Simulation summary

With r²SCAN+rVV10, we obtain for InTe2Y (No. 166) a volume per atom of 33 Å3/atom. Calculations on F3Ge (No. 148) with r²SCAN+rVV10 yield a volume per atom of 13 Å3/atom. With r²SCAN+rVV10, we obtain for NaTmTi2O6 (Pmn21) a static dielectric constant of 76. With DFT-r2SCAN, we obtain for B2CoMo2 (No. 71) a net spin moment of 0.0 μB per atom.